DFT results

Within TM, HT-PtTiGe (Pnma, #62) (shear strain of +3% between the [001] and [100] directions) (remark: doubtful: the average over energy may be far from the value at the Fermi level itself, and can even change the other way) is found to have a near-Fermi-level density of states (DOS, window half-width ≈ 0.4 eV) of 0.451 states/eV per atom.
Within DFT-HSE06, Ag8CuBi3 (P3m1) (remark: doubtful) is found to have a near-Fermi-level density of states (DOS, window half-width ≈ 0.4 eV) of 0.323 states/eV per atom.
Within DFT-PBEsol, monoclinic AlFeO4 (P21/c, #14) (in the RuAlO4 lattice) is found to have a near-Fermi-level density of states (DOS, window half-width ≈ 0.4 eV) of 0.362 states/eV per atom, a spin polarisation near the Fermi level of -38.88 % and a maximum local spin moment of 2.123 μB.
Within DFT-PBEsol, Fe2GaC (P-6m2) (-1% biaxial strain in the (10-10) plane) is found to have a near-Fermi-level density of states (DOS, window half-width ≈ 0.4 eV) of 0.671 states/eV per atom, a maximum local spin moment of 1.201 μB, a total energy per atom referenced to zero strain of 1.740 meV per atom and a mean in-plane stress σ∥ (positive = tensile) of -3.005 GPa.
Within OFR2, monoclinic GaBaP2O8 (C2/m, #12) is found to have a near-Fermi-level density of states (DOS, window half-width ≈ 0.4 eV) of 0.703 states/eV per atom.
orthorhombic ZrHf2GeS8 (Cmmm, #65) was studied in DFT (LDA), where its near-Fermi-level density of states (DOS, window half-width ≈ 0.4 eV) equals 0.300 states/eV per atom.
monoclinic Pb4Si7C (Pm, #6) was studied in SG4, where its near-Fermi-level density of states (DOS, window half-width ≈ 0.4 eV) equals 0.262 states/eV per atom.
Within DFT-r2SCAN, tetragonal Co12NbTaTi2 (P4/mmm, #123) is found to have a near-Fermi-level density of states (DOS, window half-width ≈ 0.4 eV) of 1.007 states/eV per atom.